DFT results

Calculations on a neutral O interstitial in CaMg8Al4 (space group C2/m) (26-atom cell) with DFT-r2SCAN yield a density of states within about 0.4 eV of the Fermi energy of 0.337 states/eV per atom.